Calculated properties

With BLYP, we obtain for intermetallic Ag6ZnGa (No. 187) (at 3 GPa) a calculated Eg of 0.00 eV.

Calculations on intermetallic PtCuGaAl (No. 216) with hybrid DFT (HSE06) yield a calculated Eg of 0.00 eV.